Formula  Space group  Method  Remark  Result
LaMgGa  P-62m  HSE06 with spin–orbit coupling  -  intrinsic thermopower at 300 K -14 uV/K; intrinsic thermopower at 600 K -8 uV/K; intrinsic thermopower at 900 K -2 uV/K
ZnCa2AsN  P2_1/m  r²SCAN with spin–orbit coupling  The undoped crystal's own electrons and holes change the coefficient by 10 μV/K or more up to 10¹⁸ per cm³ at 900 K, and the second set's often at heavier doping and lower temperature too. Those values hang on the gap, and on giving electrons and holes the same relaxation time. r2SCAN usually makes a gap too narrow. HSE06 gives these bands a gap of 1.45 eV  intrinsic thermopower at 600 K 505 uV/K; intrinsic thermopower at 900 K 364 uV/K
InAgP2Se6  P-31c  r²SCAN with spin–orbit coupling  The undoped crystal's own electrons and holes change the coefficient by 10 μV/K or more up to 10¹⁹ per cm³ at 900 K, and the second set's often at heavier doping and lower temperature too. Those values hang on the gap, and on giving electrons and holes the same relaxation time. r2SCAN usually makes a gap too narrow. HSE06 gives these bands a gap of 1.42 eV  intrinsic Seebeck coefficient along the a axis at 600 K -585 uV/K; intrinsic Seebeck coefficient along the a axis at 900 K -413 uV/K; intrinsic Scc(600 K) -705 uV/K; intrinsic Scc(900 K) -474 uV/K
InBiSe3  Cmc2_1  HSE06 with spin–orbit coupling  -  intrinsic thermopower at 600 K -354 uV/K; intrinsic thermopower at 900 K -237 uV/K
Mo5Cu4O17  P-1  HSE06 with spin–orbit coupling  The electrons are so heavy that they may hop rather than move in bands, which the calculation assumes  intrinsic Seebeck coefficient along the direction of highest electrical conductivity at 900 K -175 uV/K; undoped Seebeck coefficient along the second-best conducting direction at 900 K -603 uV/K; Seebeck coeff. (intrinsic, 3rd most conductive direction, 900 K) 318 uV/K
RhPO4  Imma  r²SCAN with spin–orbit coupling  The undoped crystal's own electrons and holes change the coefficient by 10 μV/K or more up to 10¹⁸ per cm³ at 900 K, and the second set's often at heavier doping and lower temperature too. Those values hang on the gap, and on giving electrons and holes the same relaxation time. r2SCAN usually makes a gap too narrow. HSE06 gives these bands a gap of 3.14 eV  intrinsic Seebeck coefficient along the a axis at 900 K 169 uV/K; b-axis Seebeck coefficient αb (undoped, T = 900 K) -839 uV/K; intrinsic Scc(900 K) 71 uV/K
InAgF4  P2_1/c  r²SCAN with spin–orbit coupling  The undoped crystal's own electrons and holes change the coefficient by 10 μV/K or more up to 10¹⁸ per cm³ at 900 K, and the second set's often at heavier doping and lower temperature too. Those values hang on the gap, and on giving electrons and holes the same relaxation time. r2SCAN usually makes a gap too narrow. HSE06 gives these bands a gap of 2.61 eV; The holes are so heavy that they may hop rather than move in bands, which the calculation assumes  intrinsic thermopower at 900 K -608 uV/K
Al2CuAgTe4  I-42m  r²SCAN with spin–orbit coupling  The undoped crystal's own electrons and holes change the coefficient by 10 μV/K or more up to 10¹⁸ per cm³ at 900 K, and the second set's often at heavier doping and lower temperature too. Those values hang on the gap, and on giving electrons and holes the same relaxation time. r2SCAN usually makes a gap too narrow. HSE06 gives these bands a gap of 1.30 eV  intrinsic Seebeck coefficient along the a axis at 600 K -440 uV/K; intrinsic Seebeck coefficient along the a axis at 900 K -315 uV/K; intrinsic Scc(600 K) -362 uV/K; intrinsic Scc(900 K) -227 uV/K
tungsten sulfoselenide  P-3m1  HSE06 with spin–orbit coupling  -  intrinsic Seebeck coefficient along the a axis at 900 K -81 uV/K; intrinsic Scc(900 K) -494 uV/K
SnGa2MgAs4  I-42m  HSE06 with spin–orbit coupling  -  intrinsic Seebeck coefficient along the a axis at 600 K -666 uV/K; intrinsic Seebeck coefficient along the a axis at 900 K -431 uV/K; intrinsic Scc(600 K) -668 uV/K; intrinsic Scc(900 K) -424 uV/K
Mg3Si9B36C  R3m  r²SCAN with spin–orbit coupling  The undoped crystal's own electrons and holes change the coefficient by 10 μV/K or more up to 10¹⁸ per cm³ at 900 K, and the second set's often at heavier doping and lower temperature too. Those values hang on the gap, and on giving electrons and holes the same relaxation time. r2SCAN usually makes a gap too narrow. HSE06 gives these bands a gap of 1.64 eV  intrinsic thermopower at 600 K -473 uV/K; intrinsic thermopower at 900 K -353 uV/K
Cu2AgPSe4  I-42m  r²SCAN with spin–orbit coupling  The undoped crystal's own electrons and holes change the coefficient by 10 μV/K or more up to 10¹⁸ per cm³ at 600 K and up to 10¹⁹ at 900 K, and the second set's often at heavier doping and lower temperature too. Those values, of which some even have their sign reversed, hang on the gap, and on giving electrons and holes the same relaxation time. r2SCAN usually makes a gap too narrow. HSE06 gives these bands a gap of 1.22 eV  intrinsic thermopower at 300 K -546 uV/K; intrinsic thermopower at 600 K -270 uV/K; intrinsic thermopower at 900 K -159 uV/K
CuAuAl2Te4  I-4  r²SCAN with spin–orbit coupling  -  intrinsic thermopower at 600 K -621 uV/K; intrinsic thermopower at 900 K -413 uV/K
ZnSr2SbP  Cmc2_1  r²SCAN with spin–orbit coupling  The undoped crystal's own electrons and holes change the coefficient by 10 μV/K or more up to 10¹⁸ per cm³ at 600 K and up to 10¹⁹ at 900 K, and the second set's often at heavier doping and lower temperature too. Those values hang on the gap, and on giving electrons and holes the same relaxation time. r2SCAN usually makes a gap too narrow. HSE06 gives these bands a gap of 0.62 eV  intrinsic Seebeck coefficient along the a axis at 300 K 401 uV/K; intrinsic Seebeck coefficient along the a axis at 600 K 225 uV/K; intrinsic Seebeck coefficient along the a axis at 900 K 169 uV/K; b-axis Seebeck coefficient αb (undoped, T = 300 K) 534 uV/K; b-axis Seebeck coefficient αb (undoped, T = 600 K) 358 uV/K; b-axis Seebeck coefficient αb (undoped, T = 900 K) 292 uV/K
Cu3P  P63cm  r²SCAN with spin–orbit coupling  The undoped crystal's own electrons and holes change the coefficient by 10 μV/K or more up to 10²¹ per cm³ at 300 K, up to 10²¹ at 600 K and up to 10²¹ at 900 K, and the second set's often at heavier doping and lower temperature too. Those values hang on the overlap, and on giving electrons and holes the same relaxation time. r2SCAN can close a real gap  intrinsic thermopower at 300 K 34 uV/K; intrinsic thermopower at 600 K 41 uV/K; intrinsic thermopower at 900 K 33 uV/K
ordered Ba1.5Ca0.5Ge  Ibam  r²SCAN with spin–orbit coupling  The undoped crystal's own electrons and holes change the coefficient by 10 μV/K or more up to 10¹⁸ per cm³ at 300 K, up to 10¹⁹ at 600 K and up to 10²⁰ at 900 K, and the second set's often at heavier doping and lower temperature too. Those values, of which some even have their sign reversed, hang on the gap, and on giving electrons and holes the same relaxation time. r2SCAN usually makes a gap too narrow. HSE06 gives these bands a gap of 0.33 eV  intrinsic thermopower at 300 K -128 uV/K; intrinsic thermopower at 600 K -64 uV/K; intrinsic thermopower at 900 K -41 uV/K
CaLaON  P4/mmm  HSE06 with spin–orbit coupling  -  intrinsic thermopower at 600 K -223 uV/K; intrinsic thermopower at 900 K -168 uV/K
NbNiTe5  Cmcm  r²SCAN with spin–orbit coupling  The undoped crystal's own electrons and holes change the coefficient by 10 μV/K or more up to 10²¹ per cm³ at 300 K, up to 10²¹ at 600 K and up to 10²¹ at 900 K, and the second set's often at heavier doping and lower temperature too. Those values, of which some even have their sign reversed, hang on the overlap, and on giving electrons and holes the same relaxation time. r2SCAN can close a real gap. HSE06 gives these bands no gap  intrinsic Seebeck coefficient along the a axis at 300 K 2 uV/K; intrinsic Seebeck coefficient along the a axis at 600 K 4 uV/K; intrinsic Seebeck coefficient along the a axis at 900 K 8 uV/K; b-axis Seebeck coefficient αb (undoped, T = 300 K) 14 uV/K; b-axis Seebeck coefficient αb (undoped, T = 600 K) 22 uV/K; b-axis Seebeck coefficient αb (undoped, T = 900 K) 28 uV/K
Cu4HfTe4  I-42m  r²SCAN with spin–orbit coupling  The undoped crystal's own electrons and holes change the coefficient by 10 μV/K or more up to 10¹⁸ per cm³ at 900 K, and the second set's often at heavier doping and lower temperature too. Those values hang on the gap, and on giving electrons and holes the same relaxation time. r2SCAN usually makes a gap too narrow. HSE06 gives these bands a gap of 1.88 eV  intrinsic thermopower at 900 K 7 uV/K
LiSmCu2P2  P-3m1  r²SCAN with spin–orbit coupling  The undoped crystal's own electrons and holes change the coefficient by 10 μV/K or more up to 10²¹ per cm³ at 300 K, up to 10²¹ at 600 K and up to 10²¹ at 900 K, and the second set's often at heavier doping and lower temperature too. Those values, of which some even have their sign reversed, hang on the overlap, and on giving electrons and holes the same relaxation time. r2SCAN can close a real gap. In the DFT code and without spin-orbit coupling, HSE06 gives these bands no gap  intrinsic thermopower at 300 K -4 uV/K; intrinsic thermopower at 600 K -6 uV/K; intrinsic thermopower at 900 K -5 uV/K
Li2Sb  P-62c  HSE06 with spin–orbit coupling  -  intrinsic Seebeck coefficient along the a axis at 300 K 25 uV/K; intrinsic Seebeck coefficient along the a axis at 600 K 52 uV/K; intrinsic Seebeck coefficient along the a axis at 900 K 79 uV/K; intrinsic Scc(300 K) 7 uV/K; intrinsic Scc(600 K) 8 uV/K; intrinsic Scc(900 K) 9 uV/K
Al3BC  P63/mmc  HSE06 with spin–orbit coupling  -  intrinsic thermopower at 600 K -301 uV/K; intrinsic thermopower at 900 K -204 uV/K
SnTl2O3  Pnma  r²SCAN with spin–orbit coupling  -  intrinsic Seebeck coefficient along the a axis at 900 K -533 uV/K; b-axis Seebeck coefficient αb (undoped, T = 900 K) -183 uV/K; intrinsic Scc(900 K) -655 uV/K
In3GaF6  Fmmm  r²SCAN with spin–orbit coupling  The undoped crystal's own electrons and holes change the coefficient by 10 μV/K or more up to 10¹⁸ per cm³ at 900 K, and the second set's often at heavier doping and lower temperature too. Those values hang on the gap, and on giving electrons and holes the same relaxation time. r2SCAN usually makes a gap too narrow. HSE06 gives these bands a gap of 1.83 eV  intrinsic thermopower at 900 K -316 uV/K